Simulation summary

With r2SCAN ΔSCF, we obtain for an O atom (bonded to 3 Hf at 2.02 to 2.22 Å; 2.6 Å from the defect's centre; 3.7 Å into the monoclinic HfO2(010) from the electrode's outer plane) at interstitial O (1.9 Å into the monoclinic HfO2(010) from the electrode's outer plane) in a stack of monoclinic-phase HfO2(010) between two Pt(111) electrodes (remark: atoms' shifts narrowly missed their lab check; one small model of the interface; the oxide's binding energies are probably too high) an O 1s CEBE (zero at E_F, scale calibrated to one measured line) of 529.65 eV. With rev-vdW-DF2, we obtain for the reaction SiH3CH3* → SiH2CH3* + H* on Si-terminated NiSi2(111) precovered with 15.6 Ni per nm² (1.15 nm² cell) (remark: this method missed its lab check on clean surfaces' barriers; it binds differently on the clean surface) a change in apparent activation energy relative to the clean surface, both measured from the gas phase of -2.03 eV. Calculations on a 4-layer stack of MoSi2N4 in AbBcBbA CaAbAaC AbBcBbA BcCaCcB stacking (sites lettered from the bottom, anions in capitals) with r2SCAN+rVV10 (remark: not checked against measurements) yield an interlayer binding energy per interface of 26.80 meV/Å², an electrostatic potential jump from the vacuum below to the vacuum above of 132.1 mV and a vertical 2D polarization (up is positive) of 1.17 pC/m. Calculations on one impact of a neutral 25 eV Ar atom on α-quartz SiO2(0001) with 9.7 geminal silanols per nm², after adding 2.8 HF per nm² (incident along the normal, aimed at a point 0.1 Å from the highest Si atom, on a line that passes 1.57 Å from H 1.6 Å above the top and 1.78 Å from O 1.6 Å above the top, slab at 0 K) with RPBE on r2SCAN geometries (remark: not checked against measurements; one trajectory, not a mean) yield an E_final − E_initial (relaxed slab + outgoing species at rest vs. untouched slab + free projectile) of 0.64 eV. Calculations on an interstitial Cr atom in Al3InP4 (space group P-43m) (atomically ordered alloy) with r2SCAN with HSE06 band edges (remark: a lower state may be missing; such peaks were too low in GaN) yield an E_em (radiative e⁻ capture, initial charge +2) of 1.82 eV. Calculations on a parallel bilayer of H-WTe2 on HfS2 in AbC BcB stacking (sites lettered from the bottom, anions in capitals, strained to a common lattice) with HSE06-D3(BJ) on r2SCAN+rVV10 geometries (remark: not checked against measurements; rough, as the gap is nearly or fully closed) yield an electrostatic potential jump from the vacuum below to the vacuum above of 33.9 mV. Calculations on an ordered monolayer of the amine C6H7N (R-NH2 → RNH2*, R = phenyl) on bare wurtzite ZnO(10-10) with BEEF-vdW on rev-vdW-DF2 geometries (remark: this kind of calculation missed its lab check) yield a most favourable monolayer density in terms of energy per molecule (of 2.39, 2.98 and 3.98) of 2.98 molecules/nm². With r2SCAN-D4//ωB97X-D3(BJ), we obtain for the reactant complex of the gas-phase protolysis Ir(CH2CHCHCH2)Cp + HCl → Ir(CH2CHCHCH2)Cl + CpH (singlet state) (remark: not checked against measurements) an enthalpy minus the summed enthalpies of the isolated reactants, all at 298 K of -36.6 kJ mol⁻¹. With r²SCAN, we obtain for an In atom (bonded to 5 O and 1 H; to 5 O without the defect; 2.22 Å from the defect) at interstitial H (charge -1; as H on metal; nearest metals Zn at 1.6 Å, Zn at 1.9 Å, In at 2.2 Å, Zn at 3.0 Å and Zn at 3.1 Å) in amorphous In-Zn-O with In:Zn = 1:3 (remark: such values missed their lab check, which had only other elements; a learned potential made the glass; usually not the lowest form at this charge) a C_Q(¹¹⁵In) of 254 MHz and a quadrupolar asymmetry parameter η_Q of 0.40. Calculations on one H2O molecule in GeSe2 in non-crystalline form (static structure, most stable location in one simulation box, center-to-nearest-atom distance in undisturbed glass: 2.52 Å, shortest contact: O···Ge 1.98 Å) with r2SCAN+rVV10 (remark: a learned potential made the glass; bonds of the glass change) yield a 7th largest harmonic wavenumber of the guest species with the host immobilized of 390 cm⁻¹, a 8th largest harmonic wavenumber of the guest species with the host immobilized of 270 cm⁻¹ and a 9th largest harmonic wavenumber of the guest species with the host immobilized of 180 cm⁻¹. With ωB97M-V/SMD//B3LYP-D4, we obtain for the fourth intermediate in the aqueous oxidation of the Ge-Si bond of GeH(OH)2-SiH3 (a cluster model of SiGe) by H2O2 with F⁻ (3 further explicit waters, etchant at 1 mol/L, its parts already together, multistep oxidation; at this point: with the bond broken and nothing in its place) an IAO charge on the central Ge atom of 0.41 e and an IAO charge q(Si) of the leaving atom of 1.02 e. With PBE0-D3(BJ)//ωB97X-D3(BJ), we obtain for the reaction of InH2Cl with H2 to form InH3 and HCl in the gas phase a ΔH_rxn at 298 K of 111.7 kJ mol⁻¹. With r2SCAN+rVV10//rev-vdW-DF2, we obtain for the reaction SiBrN(CH3)2* → N(CH3)2* + SiBr* on Si-terminated ZrSi2(021) (axes c < a < b) (remark: not checked against measurements) a reaction energy relative to isolated adsorbed species, without coadsorbate interactions of -0.78 eV. Calculations on loss of the cyclo-CH2CHCHCHCHCH ligand from Ru(cyclo-CH2CHCHCHCHCH)(CO)3* to the Ru(10-11) surface, leaving Ru(CO)3* with optB88-vdW//rev-vdW-DF2 (remark: this method puts whole depositions too far uphill; an adsorbate's ring lies on the surface, and has nearly left its metal; a ligand is bound by another atom than usual) yield a reaction energy relative to isolated adsorbed species, without coadsorbate interactions of -0.18 eV. Calculations on the reaction Mo((CH3)3CN)2(N(CH3)2)2* → Mo(CH3C(CH2)(CH3)N)((CH3)3CN)(N(CH3)2)2* + H* on Si-terminated tetragonal MoSi2(112) precovered with 3.6 I per nm² (simulation cell of 1.65 nm² in the surface plane) with rev-vdW-DF2 (remark: this method missed its lab check on clean surfaces' barriers; the barrier may be too high, as the path starts above the reactants' lowest state; any barrier to entering the layer is left out) yield a transition-state energy referenced to the vapor-phase reactant of -0.64 eV. With r2SCAN+rVV10, we obtain for Sc-doped monoclinic Hf0.25Zr0.75O2 (P21/c) with Sc on 6.25% of cation sites and charge-compensating vacancies on 1.56% of O sites (0 GPa, Zr23Hf7Sc2O63 quasirandom supercell, single configuration) (remark: not checked against measurements) a relative energy with respect to the ferroelectric Pca2_1 phase of -37.9 meV per formula unit. With ωB97X-D3(BJ), we obtain for the pre-reaction complex of the gas-phase oxidative addition NiCl2 + HI → NiHCl2I (spin multiplicity 3) an entropy relative to the separated reactants at 298 K and 1 bar of -105.1 J/(mol K), a Hirshfeld fragment charge (first reactant) of -0.29 e and a summed atomic spin populations Σρ_spin of the reactant 1 fragment of 1.90. With r2SCAN on r2SCAN+rVV10 geometries, we obtain for an O atom (bonded to C and In; accepting an H bond from O; one of 6 alike) of intact adsorbed In(acac)3 on hydroxylated α-Al2O3(0001), with 15.3 bridging OH per nm² (coverage 0.73 per nm²) a ground-state q_Bader(O) of -1.23 e, a Bader atomic charge q(O) in the core-hole final state, hole charge counted of -0.74 e, a Bader electrons gained by the adsorbate upon core-hole creation (overestimates the charge transfer) of 0.12 and a CLS_max − CLS_min for O 1s over like atoms (initial state) of 0.23 eV. With GGA-PBEsol, we obtain for Ge3N4 (space group P6_3/m) (β-Si3N4 prototype, stretched along [0001] with all other strains free to relax) (remark: not checked against measurements) an engineering tensile strain at peak stress of 20 %. Calculations on a Sc vacancy adjacent to a Mg-for-Sc substitution in cubic Sc2O3 (most stable geometry for each charge state) with DD-r2SCAN (remark: the supercell may bias an open shell's anisotropy; not checked against measurements) yield a lower bound over defect orientations of the formation energy change per unit tensile biaxial strain in the (001) plane, charge -1, Fermi level at VBM of -71 meV/%, a maximum dE_f/dε over defect orientations for biaxial tensile strain in the (001) plane, q = -1, E_F at the VBM of 38 meV/%, a strain derivative of the defect formation energy for uniaxial stress along [110] (tensile strain positive), charge state -1, E_F at the VBM, minimum over defect orientations of -67 meV/% and an upper limit over orientations of the formation energy vs. tensile strain slope, uniaxial stress along [110], charge -1, Fermi energy at the valence band edge of 97 meV/%. With r2SCAN+rVV10 with HSE06 band edges, we obtain for a Bi-for-Se substitution in Ge4Se3S (space group P-1) (ordered compound, not a random alloy, Wyckoff site 2i, 3 × Ge at d_avg = 2.57 Å) (remark: spin-orbit coupling matters here, and is left out; this method missed its lab check) a (0/−) thermodynamic transition level above the valence band edge of 0.32 eV and a (0/−) thermodynamic transition level below the conduction band edge of 1.14 eV. With HSE06 on r2SCAN geometries, we obtain for a Zn atom (bonded to 4 O; 3.55 Å from the defect) at an O vacancy (charge 0; the missing O was bonded to 3 In; nearest metals In at 1.8 Å, In at 1.9 Å, In at 2.2 Å, Zn at 3.4 Å and Zn at 3.5 Å) in amorphous In-Zn oxide (In:Zn = 5:1) (remark: such values missed their lab check; a learned potential made the glass; it may ionize in a larger cell; includes a lasting rearrangement of the glass) a nuclear quadrupole coupling constant C_Q of ⁶⁷Zn of 37.9 MHz. Calculations on a S-for-O substitution adjacent to an In-for-Ga substitution in β-Ga2O3 (charge +1, spin 1/2, on the O site with 3 Ga at a mean 1.91 Å and the Ga site with 6 O at a mean 2.00 Å, about C1 symmetry, nucleus: O with 3 Ga at 1.88 to 2.06 Å and 1 In at 2.18 Å, 3.05 Å from the atom with the most spin) with r2SCAN on HSE06 geometries (remark: this charge is never the stable one) yield a ¹⁷O C_Q of -2.08 MHz and a site spin magnetisation (Voronoi-cell integration) of 0.027 electrons. With HSE, we obtain for N on O's site in HfO2 (space group Pca21) (on the O site with 3 Hf neighbours at a mean 2.10 Å, net spin 1 μB at charge +4 and 0 μB at charge +3) (remark: it has rearranged away from the named sites; one charge is never the lowest (negative U); such values missed their lab check) an energy released on relaxing charge state +4 from the equilibrium geometry of charge state +3 to its own of 1.34 eV, a Huang–Rhys factor S for relaxation in charge state +4 from the geometry of charge state +3 of 35, an effective phonon energy at charge +4, +4/+3 configuration coordinate of 34 meV, an energy released on relaxing charge state +3 from the equilibrium geometry of charge state +4 to its own of 1.42 eV, a Huang–Rhys factor S for relaxation in charge state +3 from the geometry of charge state +4 of 38 and an effective phonon energy at charge +3, +4/+3 configuration coordinate of 33 meV. Calculations on Y(OH)2(H2O)–OY(OH)2(H2O) + H3O⁺(aq) (Y–O acid hydrolysis, Y2O3 cluster model) (microsolvated by 3 additional H2O, c(etchant) = 1 mol/L, bond hydrolysis) with PBE0-D3(BJ)/SMD//B3LYP-D4 (remark: this method missed its lab check; the change with temperature is unreliable; the metal has fewer neighbors than in many solids, so may react far more easily than its film; the metal may hold too few waters; ωB97M-V's barriers on metals are below measured ones; forms with a further bridge, which can be much lower, were left out) yield a log₁₀(k_TST/s⁻¹) per bond (80 °C, [etchant] = 1 M) of 8.0 and a log₁₀(k_TST/s⁻¹) per bond (160 °C, [etchant] = 1 M) of 8.6. With PBEsol on r2SCAN+rVV10 geometries, we obtain for perovskite-type SrTiO3 in which barium replaces 4 of the strontium atoms and zirconium replaces 4 of the titanium atoms in 8 formula units (one SQS realization, zero-stress geometry, s.g. P1, a ≤ b ≤ c in pseudocubic notation) (remark: not checked against measurements) a site-averaged aa component of the Ti Born effective charge tensor of 6.10 e, a mean Born charge of titanium in the b direction of 5.89 e, a mean Born effective charge Z*_cc of Ti of 5.79 e, a site-averaged aa component of the Zr Born effective charge tensor of 6.35 e, a mean Born charge of zirconium in the b direction of 6.33 e and a mean Born effective charge Z*_cc of Zr of 6.24 e. Calculations on V_O in a-In-Zn-O (In:Zn = 2:1) (O site adjacent to 4 × In, average of 3 such sites) with HSE (remark: a learned potential made the glass; not checked against measurements; the RPA puts such levels lower in energy; some of its traps are shallow in r2SCAN, and may ionise in a larger cell; leaves out sites that trap nothing; at some sites another trap is over 1 eV lower) yield a (2+/0) thermodynamic transition level below the conduction band edge of -0.66 eV. With GGA-PBEsol, we obtain for polar orthorhombic (Pca21) Hf0.5Zr0.5O2 with Al on 3.12% of the cation sites and P on 3.12% of the cation sites (stress-free, one quasi-random Hf15Zr15AlPO64 cell, lowest unconstrained path found for polarization reversal in 32 formula units) (remark: not checked against measurements; the saddle is unconfirmed) a barrier height for polarization switching of 3.3 meV per formula unit. Calculations on the F_O defect in a-In-Ga-Zn-O with a cation ratio of In:Ga:Zn = 1:1:2 (on the O site with neighbors Zn (1.93 Å), Zn (2.01 Å), In (2.08 Å) and Zn (2.11 Å) in the pristine host) with HSE06 (relaxed in HSE06) (remark: a learned potential made the glass; not checked against measurements; one site in one model; one of its charges may have a lower form; includes a lasting rearrangement of the glass) yield a (+/−) thermodynamic transition level below the conduction band edge of -0.30 eV. With optB88-vdW//rev-vdW-DF2, we obtain for the reaction Co(CH2CHCH2)* → Co(CH2CHCH)* + H* on Co/Si-terminated CoSi2(110) (remark: the same calculation in rev-vdW-DF2 missed its lab check; the surface itself rearranges) an activation energy (E_a) relative to the adsorbed reactant state of 0.81 eV. With r²SCAN, we obtain for an O vacancy plus H close to the interface between monoclinic-phase HfO2(001) and amorphous SiO2 (d = 2.5 Å from interface 1 into m-HfO2) (remark: one site in one model; a metastable level in HSE06; the passivant doesn't stay bonded at the defect; a nearby site is lower; a lower state of another sort isn't counted; its depth differs with its charge; the same calculation in HSE06 missed its lab check) a (+2/+1) charge transition level above the VBM of monoclinic HfO2 of 1.24 eV. Calculations on a C atom (bonded to H and 2 C; one of 2 alike) of intact adsorbed ScCp3 on bare Cu(111) (coverage 1.14 per nm²) with RPBE ΔSCF on r2SCAN+rVV10 geometries (remark: its lab check passed, but had no case like this; partly dissociated, with a bond stretched by over 18%) yield a binding energy of the C 1s photoemission line (zero at the Fermi level, calibrated using one measured line) of 284.20 eV.